Simulation summary

Within r2SCAN, oxygen impurity at the CSL Σ9 (221)[1-10] symmetric tilt boundary in fcc copper (most favorable segregation site, 1 solute per 0.77 nm²) is found to have a shortest O–Cu interatomic distance involving the solute of 2.01 Å, a q_Bader of the O solute of -1.11 e and a Voronoi volume VV of solute O of 9.0 Å³.